tetragonal polymorph of ZrO2 (P42/nmc) with 6.25% of its cation sites taken by Ge and 6.25% by Sn, zero stress, one Zr28Ge2Sn2O64 special quasirandom structure (SQS)
functional: DFT (LDA)
remark: the same calculation in r2SCAN+rVV10 missed its lab check
energy relative to the polar Pca21 phase: -32.2 meV per formula unit

antipolar orthorhombic (Pbca) Hf0.5Zr0.5O2 with Se on 1.56% of the anion sites, zero stress, one Hf16Zr16O63Se special quasirandom structure (SQS)
functional: DFT (r2SCAN)
remark: not checked against measurements
energy relative to the polar Pca21 phase: -13.3 meV per formula unit

(Sr, Nb):HfO2, antipolar orthorhombic Pbca, Sr/(all cations) = 6.25%, Nb/(all cations) = 12.5%, zero stress, one Hf26Nb4Sr2O64 special quasirandom structure (SQS)
functional: DFT-PBEsol
remark: not checked against measurements
energy relative to the polar Pca21 phase: -13.7 meV per formula unit

antipolar orthorhombic HfO2 (space group Pbca) in which yttrium substitutes for 3.12% of the cations and hydrogen for 1.56% of the anions, zero stress, one Hf31YO63H special quasirandom structure (SQS)
functional: r2SCAN+rVV10
remark: not checked against measurements
energy relative to the polar Pca21 phase: -17.2 meV per formula unit

tetragonal polymorph of ZrO2 (P42/nmc) with 6.25% of its cation sites taken by Al and 3.12% by W, zero stress, one Zr29Al2WO64 special quasirandom structure (SQS)
functional: DFT-PBEsol
remark: the same calculation in r2SCAN+rVV10 missed its lab check; the tetragonal cell is distorted, and is tetragonal only on average
energy relative to the polar Pca21 phase: -8.9 meV per formula unit

non-polar orthorhombic (Pbcn) Hf0.5Zr0.5O2 with Al on 6.25% of the cation sites and Cl on 3.12% of the anion sites, stress-free, one quasi-random Hf15Zr15Al2O62Cl2 cell
functional: r2SCAN+rVV10
remark: not checked against measurements
energy relative to the polar Pca21 phase: 38.8 meV per formula unit

Ti-substituted Pbca Hf0.25Zr0.75O2 (antipolar orthorhombic), Ti/(all cations) = 6.25%, zero stress, one Zr23Hf7Ti2O64 special quasirandom structure (SQS)
functional: DFT-PBEsol
remark: not checked against measurements
energy relative to the polar Pca21 phase: -9.6 meV per formula unit

tetragonal polymorph of HfO2 (P42/nmc) with 3.12% of its cation sites taken by Sr and 3.12% by W, zero stress, one Hf30SrWO64 special quasirandom structure (SQS)
functional: r2SCAN+rVV10
remark: this method missed its lab check; the tetragonal cell is distorted, and is tetragonal only on average
energy relative to the polar Pca21 phase: 45.8 meV per formula unit

antipolar orthorhombic (Pbca) HfO2 with Ba on 3.12% of the cation sites and Mo on 3.12% of the cation sites, stress-free, one quasi-random Hf30BaMoO64 cell
functional: DFT (LDA)
remark: not checked against measurements
energy relative to the polar Pca21 phase: -23.4 meV per formula unit

P21/c monoclinic Hf0.5Zr0.5O2 with cation-site Al (3.12%) and anion-site H (1.56%), zero stress, one Zr16Hf15AlO63H special quasirandom structure (SQS)
functional: DFT (r2SCAN)
remark: not checked against measurements
energy relative to the polar Pca21 phase: -51.8 meV per formula unit

(Y, V) co-doped monoclinic HfO2 (P21/c) with 9.38% Y and 9.38% V on the cation sites, zero stress, one Hf26Y3V3O64 special quasirandom structure (SQS)
functional: DFT (LDA)
remark: not checked against measurements
energy relative to the polar Pca21 phase: -21.5 meV per formula unit

nonpolar orthorhombic Pbcn polymorph of HfO2 at cation fractions of 3.12% Mg and 3.12% Mo, zero stress, one Hf30MgMoO64 special quasirandom structure (SQS)
functional: r2SCAN+rVV10
remark: not checked against measurements
energy relative to the polar Pca21 phase: 49.2 meV per formula unit